AgAuS (space group No. 11) | r²SCAN+rVV10 (remark: has imaginary modes) | largest imaginary phonon frequency: -10 cm^-1 | maximum phonon frequency: 337 cm^-1 | highest LO phonon frequency at Γ: 323 cm^-1
AgIn4AlTe8 (space group No. 111) | r²SCAN+rVV10 | closest Al–Te contact distance: 2.65 Å | closest In–Te contact distance: 2.77 Å | closest Ag–Te contact distance: 2.78 Å
CaMg2As2 (space group No. 164) | DFT (r2SCAN) | Fröhlich polaron binding energy E_p (hole): 26 meV | electron polaron binding energy (Fröhlich model): 29 meV
honeycomb layered Na3Co2SbO6, T/K = 600 | r²SCAN+U | grain-interior phonon thermal conductivity parallel to a at 100 nm grain size: 3.5 W m⁻¹ K⁻¹ | κ_L along b in a single 100 nm grain: 3.4 W m⁻¹ K⁻¹ | κ_L along c in a single 100 nm grain: 2.2 W m⁻¹ K⁻¹
HgZnTe2 (space group No. 115) | r²SCAN+rVV10 | rms vibrational amplitude of mercury along a single axis at T = 0 K: 0.046 Å | rms vibrational amplitude of zinc along a single axis at T = 0 K: 0.052 Å | rms vibrational amplitude of tellurium along a single axis at T = 0 K: 0.041 Å
BaW2O6 (space group No. 12) | r²SCAN+U and HSE06 | frequency of the most intense IR-active phonon: 379 cm^-1 | integrated intensity of the strongest infrared absorption band: 2243 km/mol | total infrared absorption intensity: 8379 km/mol | ω_LO,max: 766 cm^-1
Sr2AlO3F (space group No. 129), T/K = 300 | DFT (r2SCAN) | lattice component of thermal conductivity (κ_l): 6.7 W m⁻¹ K⁻¹ | lattice contribution to thermal conductivity in the isotopically pure limit: 6.7 W m⁻¹ K⁻¹ | κ_lat (grain size 100 nm): 5.1 W m⁻¹ K⁻¹ | lattice thermal diffusivity: 2.6 mm²/s | heat capacity at constant volume (C_v): 2.54 MJ/(m³ K) | heat-capacity-weighted anharmonic phonon linewidth as a percentage of frequency: 2.2
HgGa4Sb4Te (space group No. 160), T/K = 600 | r²SCAN+rVV10 | median v_g (heat carriers, highest-κ direction): 1.3 km s⁻¹ | τ_median of heat carriers along the axis of largest κ: 5.8 ps
SrGa2(P2O7)2 (space group No. 2) | DFT (r2SCAN) | specific heat capacity at constant volume c_V (T = 298 K): 0.582 J/(g K)
MgZn4S5 (space group No. 156) | DFT (r2SCAN) | total (electronic + ionic) dielectric constant: 8.1
hexagonal WC (space group P-6m2) | DFT (r2SCAN) | plasma frequency: 3.1 eV | ⟨v_F²⟩^(1/2): 0.54 ×10⁶ m/s | total density of states at E_F (spin up + spin down): 0.14 per eV per atom | electron-phonon interaction constant λ_el-ph: 0.16 | transport EPC parameter: 0.16 | phonon energy at which the cumulative transport electron-phonon coupling reaches half its total: 66 meV
RhSbS (space group P213) | r²SCAN + SOC (remark: The undoped crystal's own electrons and holes change the coefficient by 10 μV/K or more up to 10¹⁸ per cm³ at 900 K, and the second set's often at heavier doping and lower temperature too. Those values hang on the gap, and on giving electrons and holes the same relaxation time. r2SCAN usually makes a gap too narrow. HSE06 gives these bands a gap of 1.43 eV) | intrinsic S at 600 K: 543 μV K⁻¹ | intrinsic S at 900 K: 294 μV K⁻¹
Ba2SrCaSe4 (space group No. 10), T/K = 300 | r²SCAN+rVV10 | grain-interior phonon thermal conductivity parallel to a at 100 nm grain size: 2.9 W m⁻¹ K⁻¹ | κ_L along b in a single 100 nm grain: 3.3 W m⁻¹ K⁻¹ | κ_L along c in a single 100 nm grain: 2.8 W m⁻¹ K⁻¹
Ba2AlNbS6 (space group R-3m) | DFT (r2SCAN) (remark: has imaginary modes) | largest imaginary phonon frequency: -62 cm^-1 | maximum phonon frequency: 439 cm^-1
AgBS2 (space group No. 161) | DFT (r2SCAN) | total (electronic + ionic) dielectric constant: 6.6
CuBe2GaSe4 (space group No. 121) | DFT (r2SCAN) | electron Fröhlich parameter α_e: 0.419 | electron polaron binding energy: 19 meV | polaron mass for electrons: 0.49 mₑ | hole Fröhlich coupling constant: 0.514 | polaron binding energy for holes: 24 meV | polaron mass for holes: 0.69 mₑ